Simulation summary

- Sc6Pd5Pt in Immm: r2SCAN Bader volume averaged over Sc sites 10.7 Å^3, Bader volume averaged over Pd sites 24.4 Å^3, Bader volume averaged over Pt sites 27.4 Å^3
- TiNbAlC in P-3m1: r2SCAN Bader volume averaged over Ti sites 10.1 Å^3, Bader volume averaged over Nb sites 14.7 Å^3, Bader volume averaged over Al sites 20.1 Å^3, Bader volume averaged over C sites 12.0 Å^3
- NiPd2Cu3 in P4/mmm: r2SCAN Bader volume averaged over Ni sites 11.2 Å^3, Bader volume averaged over Pd sites 15.5 Å^3, Bader volume averaged over Cu sites 10.9 Å^3
- La2Mg4PdAu in Amm2: r2SCAN Bader volume averaged over La sites 27.1 Å^3, Bader volume averaged over Mg sites 13.3 Å^3, Bader volume averaged over Pd sites 43.1 Å^3, Bader volume averaged over Au sites 43.8 Å^3
- Co3NiP4 in Pm: r2SCAN Bader volume averaged over Co sites 9.4 Å^3, Bader volume averaged over Ni sites 9.6 Å^3, Bader volume averaged over P sites 13.5 Å^3
- LaIrPtGa5 in Imm2: r2SCAN Bader volume averaged over La sites 22.5 Å^3, Bader volume averaged over Ir sites 23.6 Å^3, Bader volume averaged over Pt sites 23.8 Å^3, Bader volume averaged over Ga sites 15.7 Å^3
- Li2VF5·H2O in P-1: r2SCAN+U Bader volume averaged over Li sites 3.1 Å^3, Bader volume averaged over V sites 7.9 Å^3, Bader volume averaged over O sites 15.2 Å^3, Bader volume averaged over H sites 1.6 Å^3, Bader volume averaged over F sites 15.4 Å^3
- tetragonal MnFeAs in P4/nmm: r2SCAN Bader volume averaged over Mn sites 12.0 Å^3, Bader volume averaged over Fe sites 11.6 Å^3, Bader volume averaged over As sites 20.3 Å^3
- BaMgPtGe2 in I-4m2: r2SCAN Bader volume averaged over Ba sites 25.3 Å^3, Bader volume averaged over Mg sites 6.4 Å^3, Bader volume averaged over Pt sites 27.8 Å^3, Bader volume averaged over Ge sites 25.7 Å^3
- Ho2NBr3 in C2/m: r2SCAN+rVV10 Bader volume averaged over Ho sites 15.1 Å^3, Bader volume averaged over N sites 16.9 Å^3, Bader volume averaged over Br sites 33.9 Å^3
- Ba7Sr5 in C2/m: r2SCAN Bader volume averaged over Ba sites 58.0 Å^3, Bader volume averaged over Sr sites 64.5 Å^3
- SrIrGa4 in Pmma: r2SCAN Bader volume averaged over Sr sites 18.6 Å^3, Bader volume averaged over Ir sites 23.3 Å^3, Bader volume averaged over Ga sites 18.7 Å^3
- Sr7Hf(BO3)6 in R-3: r2SCAN Bader volume averaged over Sr sites 16.9 Å^3, Bader volume averaged over Hf sites 9.8 Å^3, Bader volume averaged over B sites 1.6 Å^3, Bader volume averaged over O sites 15.9 Å^3
- Pd5Bi in C2/m: r2SCAN Bader volume averaged over Pd sites 16.0 Å^3, Bader volume averaged over Bi sites 18.1 Å^3
- Sc6Sn2Sb in P-62m: r2SCAN Bader volume averaged over Sc sites 14.7 Å^3, Bader volume averaged over Sn sites 42.5 Å^3, Bader volume averaged over Sb sites 41.5 Å^3
- MnMoF6 in P-1: r2SCAN+U Bader volume averaged over Mn sites 9.9 Å^3, Bader volume averaged over Mo sites 10.5 Å^3, Bader volume averaged over F sites 15.4 Å^3